DFT results

Crystal & System & Theory & Remark & Shortest C_ads–Ga_surf bond distance [Å] & Shortest C_ads–O_surf bond distance [Å] & Largest C-F bond length change upon adsorption [Å] \\
\hline
CF2/β-Ga2O3(010) (clean surface) & coverage 0.73 per nm², intact & r2SCAN+rVV10 & the surface is metastable, as it has a lower form; at best metastable, as a reacted form is lower in r2SCAN+rVV10; a bond of the surface opens & 2.03 & 1.37 & 0.073 \\